With r2SCAN, we obtain for monoclinic LaAlSe₂ [P2₁/m] an average nearest-neighbor distance for selenium atoms of 2.591 Å.